At the rev-vdW-DF2 level, LuZn3PAs2 in #187 (uniaxial [0001] strain of +1%, laterally clamped) shows an effective mass of electrons of 0.07 m_0.

According to GGA-PBE, ordered GaP0.875As0.125 in #8 (remark: doubtful: it includes the strain energy of another functional's geometry) has a ΔHf of -0.3 eV/atom.